Compound & Space group & Case & Theory & Result \\
\hline
molybdenum diselenide (MoSe$_{2}$) & - & ultrathin sheet, -2.4% uniaxial strain in its plane, at right angles to a shortest lattice vector & DFT (LDA) & energy relative to the unstrained structure 6.748 meV/atom; in-plane uniaxial stress (+ tensile, − compressive) -2.996 N/m \\
InGaAlN$_{3}$ & Cm & - & DFT-PBE & min. Al–1NN distance 1.860 Å; distance from Al to its farthest first-shell neighbor 1.966 Å \\